First-principles data

Within the study of doping limits (r2SCAN, against HSE06's band edges), ZnWN2 [P63/mmc] is found to have a depth of the n-type pinning level below the bottom of the conduction band of 1.198 eV and a VBM-referenced Fermi energy at the hole-doping limit of -1.06 eV.
Within r²SCAN, ordered ZnSe0.8S0.2 [R3m] is found to have a hydrogenic donor binding energy of 23.6 meV, an aB* of a hydrogen-like donor of 32.5 Å and a static dielectric constant for point-charge screening of 9.3.